Computed values

gaseous SiO, 10 Pa in 100 Pa of N2 | unimolecular rate theory on PBE0-D3(BJ) (remark: the same calculation in ωB97M-V missed its lab check on main-group rates) | log k upper limit (base 10, k in s⁻¹) for total one-step unimolecular decomposition at 100 °C: -98.6 | log k upper limit (base 10, k in s⁻¹) for total one-step unimolecular decomposition at 200 °C: -76.3 | log k upper limit (base 10, k in s⁻¹) for total one-step unimolecular decomposition at 300 °C: -61.9 | log k upper limit (base 10, k in s⁻¹) for total one-step unimolecular decomposition at 400 °C: -51.7
bare Mo(110), Cl atom (in Cl4W; bonded to W, and to Mo of the surface; one of 2 alike) of the adsorbed product of the step WCl5 → WCl4* + Cl*, coverage 0.89 per nm² | r²SCAN ΔSCF on r²SCAN+rVV10 geometries (remark: its lab check passed, but had no case like this; the product may have lower forms) | Cl 2p3/2 core-level binding energy (CLBE, Fermi-level reference, aligned to one measured peak): 199.04 eV
the aqueous half-reaction [CrF(H2O)5]²⁺ + e⁻ ⇌ [CrF(H2O)5]⁺ | ωB97M-V/SMD//B3LYP-D4 with no outer waters and a literature proton hydration energy (remark: this method missed its lab check; the method's mean absolute error on like measurements is 0.49 V) | E⁰ vs. standard hydrogen electrode: 0.03 V
Cu(111) (clean surface), reaction benzotriazole → C6H4N3* + H* (by C-H scission), 0.88 nm² cell | optB88-vdW//r²SCAN+rVV10 (remark: r2SCAN+rVV10 missed its lab check on barriers) | activation energy Ea referenced to the adsorbed state: 1.27 eV | transition-state energy relative to the separated reactants: 0.40 eV
reaction Ru(EtCp)(dmpd)* + O* → Ru(CH3C(CH2)CC(CH2)CH3)(EtCp)* + OH* on Ru(10-11), dmpd: 2,4-dimethylpentadienyl | RPBE//rev-vdW-DF2 (remark: this method puts whole depositions too far uphill) | ΔE of reaction with adsorbates at infinite separation: -1.73 eV
amorphous InGaZnO4 of low density (4.75 g/cm³), O atom (bonded to 1 In, 1 Ga and 1 Zn; 3.60 Å from the defect) at interstitial H (charge -1; as a hydroxyl; nearest metals Zn at 2.6 Å, In at 2.8 Å, In at 2.8 Å, Zn at 2.9 Å and Zn at 3.1 Å) | r²SCAN (remark: not checked against measurements; a learned potential made the glass; it may ionize in a larger cell; metals trap two of the electrons, and in HSE06 such forms are almost never as stable as charge +1; without the cell's charged background, about 0.2 eV higher per unit of positive charge; with the core hole its sign may differ) | initial-state contribution to the O 1s binding energy shift from the average over O atoms in the defect-free film: -0.31 eV | initial-state ΔBE(O 1s) vs. the same atom without the defect: -0.01 eV
AlCl3 on clean monoclinic HfO2(001), coverage 0.95 per nm², intact | ωB97M-V//r²SCAN+rVV10 (remark: not checked against measurements; counts from the monomer, though the vapour can be largely dimers; the surface is metastable, as it has a lower form; at best metastable, as a reacted form is lower in r2SCAN+rVV10) | adsorption energy, defined as E(adsorbate/surface) − E(surface) − E(free adsorbate): -3.74 eV
a-SiO2 slab with 4.1 surface OH per nm², reaction O-H* + Ru(EtCp)2 → O-Ru(EtCp)* + EtCpH (Ru(EtCp)2 = bis(ethylcyclopentadienyl)ruthenium) at a full inhibitor layer of trimethoxy(propyl)silane (bound by Si(nPr)(OMe)3 + H* → SiC5H13O2* + CH4O; 2.8 per nm²), less one molecule per cell,, 1.45 nm² cell | rev-vdW-DF2//r²SCAN+rVV10 (remark: not checked against measurements; one patch of a glass that a learned potential made; the slab has a lower form) | transition-state energy relative to the separated reactants: 1.62 eV | activation energy Ea referenced to the adsorbed state: 2.37 eV | reaction energy to the adsorbed products, relative to the separated reactants: 0.82 eV | ΔE_rxn (separated reactants → separated products): 2.16 eV